First-principles data

CsGaS2-mC16 by the study of doping limits (r2SCAN, against HSE06's band edges) -> EF − EV at the p-type doping limit 0.12 eV
RbMgP (P4/nmm, No. 129) by the study of doping limits (r2SCAN, against HSE06's band edges) -> EF − EV at the p-type doping limit -0.27 eV, EC − EF at the n-type doping limit 0.04 eV, higher of the two doping limits, each measured into the gap from its band edge 0.04 eV
Li2Mg5BeIn2Te10 (P1) by the study of doping limits (r2SCAN+rVV10, against HSE06's band edges) -> EF − EV at the p-type doping limit 1.01 eV, EC − EF at the n-type doping limit 1.01 eV, doping limit (lesser of n-type and p-type) 1.01 eV
tetragonal BaO2 (I4/mmm) by the study of doping limits (r2SCAN+rVV10, against HSE06's band edges) -> EF − EV at the p-type doping limit 0.10 eV
Se2S (C2, No. 5) by the study of doping limits (r2SCAN+rVV10, against HSE06's band edges) -> EF − EV at the p-type doping limit -0.48 eV
MgCN2 (R-3m, No. 166) by the study of doping limits (r2SCAN, against HSE06's band edges) -> EF − EV at the p-type doping limit 1.18 eV, EC − EF at the n-type doping limit 0.84 eV
ZnP2 (P21/c, No. 14) by the study of doping limits (r2SCAN, against HSE06's band edges) -> EF − EV at the p-type doping limit -0.72 eV, EC − EF at the n-type doping limit -0.24 eV
HfSn2O6 (Pmma, No. 51) by the study of doping limits (r2SCAN, against HSE06's band edges) -> EF − EV at the p-type doping limit 0.76 eV
Sr16CuHf15O45F3 (P1, No. 1) by the study of doping limits (r2SCAN, against HSE06's band edges) -> EF − EV at the p-type doping limit 0.18 eV, EC − EF at the n-type doping limit 2.90 eV
In2GaAlAs4 (R3m, No. 160) by the study of doping limits (r2SCAN+rVV10, against HSE06's band edges) -> EF − EV at the p-type doping limit -0.60 eV, EC − EF at the n-type doping limit -0.71 eV
Zr2TeS3 (P-3m1) by the study of doping limits (r2SCAN+rVV10, against HSE06's band edges) -> EF − EV at the p-type doping limit 0.54 eV, EC − EF at the n-type doping limit -1.00 eV
ScAl3C3 (R3m, No. 160) by the study of doping limits (r2SCAN, against HSE06's band edges) -> EF − EV at the p-type doping limit 0.03 eV, EC − EF at the n-type doping limit -0.93 eV
Cu4Al20TeS31 (R3m, No. 160) by the study of doping limits (r2SCAN+rVV10, against HSE06's band edges) -> EF − EV at the p-type doping limit 1.01 eV, EC − EF at the n-type doping limit 0.54 eV, doping limit (lesser of n-type and p-type) 0.54 eV
Mg4HfO6 (C2) by the study of doping limits (r2SCAN, against HSE06's band edges) -> EF − EV at the p-type doping limit 2.16 eV, EC − EF at the n-type doping limit 1.23 eV
AgAu2Sc3O6 (Cmcm, No. 63) by the study of doping limits (r2SCAN, against HSE06's band edges) -> EF − EV at the p-type doping limit -1.28 eV, EC − EF at the n-type doping limit 1.73 eV
beta-TeO3 by the study of doping limits (r2SCAN+rVV10, against HSE06's band edges) -> EF − EV at the p-type doping limit 1.07 eV, EC − EF at the n-type doping limit -2.08 eV
CuAuGa2O4 (P-6m2, No. 187) by the study of doping limits (r2SCAN, against HSE06's band edges) -> EF − EV at the p-type doping limit -0.73 eV, EC − EF at the n-type doping limit 0.70 eV
Cu3TaS4 (I-42m, No. 121) by the study of doping limits (r2SCAN, against HSE06's band edges) -> EF − EV at the p-type doping limit 0.36 eV, EC − EF at the n-type doping limit 0.03 eV
Ga2SbAs (I-42d, No. 122) by the study of doping limits (r2SCAN+rVV10, against HSE06's band edges) -> EF − EV at the p-type doping limit -0.86 eV, EC − EF at the n-type doping limit -0.18 eV
Li2CuVO4 (Pmn21, No. 31) by the study of doping limits (r2SCAN, against HSE06's band edges) -> EF − EV at the p-type doping limit -0.47 eV, EC − EF at the n-type doping limit 1.46 eV
Na2MgHfTe4 (P2/m, No. 10) by the study of doping limits (r2SCAN, against HSE06's band edges) -> EF − EV at the p-type doping limit 0.23 eV, EC − EF at the n-type doping limit -0.37 eV
Li2CdGeO4 (I-42m, No. 121) by the study of doping limits (r2SCAN, against HSE06's band edges) -> EF − EV at the p-type doping limit 1.38 eV, EC − EF at the n-type doping limit -0.06 eV
Cs2CuVSe4 (Fddd) by the study of doping limits (r2SCAN+rVV10, against HSE06's band edges) -> EF − EV at the p-type doping limit -0.59 eV, EC − EF at the n-type doping limit -0.26 eV
InAl3N4 (Pmn21, No. 31) by the study of doping limits (r2SCAN, against HSE06's band edges) -> EF − EV at the p-type doping limit 0.20 eV, EC − EF at the n-type doping limit -0.51 eV, higher of the two doping limits, each measured into the gap from its band edge 0.20 eV
Ru2PoTe3 (R-3, No. 148) by the study of doping limits (r2SCAN+rVV10, against HSE06's band edges) -> EF − EV at the p-type doping limit -0.17 eV, EC − EF at the n-type doping limit -1.26 eV
Al2AsP (Pmc21, No. 26) by the study of doping limits (r2SCAN, against HSE06's band edges) -> EF − EV at the p-type doping limit -0.48 eV, EC − EF at the n-type doping limit -0.43 eV, higher of the two doping limits, each measured into the gap from its band edge -0.43 eV
Lu6PtCl10 (P-1, No. 2) by the study of doping limits (r2SCAN+rVV10, against HSE06's band edges) -> EF − EV at the p-type doping limit -0.76 eV
LiMg2InTe4 (I-42m, No. 121) by the study of doping limits (r2SCAN+rVV10, against HSE06's band edges) -> EF − EV at the p-type doping limit 0.88 eV, EC − EF at the n-type doping limit 0.82 eV, doping limit (lesser of n-type and p-type) 0.82 eV
InAlO3 (Pnma) by the study of doping limits (r2SCAN, against HSE06's band edges) -> EF − EV at the p-type doping limit 1.13 eV, EC − EF at the n-type doping limit -0.28 eV
SrCaCuScO3S (P4/nmm, No. 129) by the study of doping limits (r2SCAN, against HSE06's band edges) -> EF − EV at the p-type doping limit -0.23 eV, EC − EF at the n-type doping limit 2.05 eV
Cs2ZnGeSe4 (C2, No. 5) by the study of doping limits (r2SCAN, against HSE06's band edges) -> EF − EV at the p-type doping limit 0.33 eV, EC − EF at the n-type doping limit 0.65 eV
In8AlAs9 (Cmc21) by the study of doping limits (r2SCAN+rVV10, against HSE06's band edges) -> EF − EV at the p-type doping limit -0.65 eV, EC − EF at the n-type doping limit -0.93 eV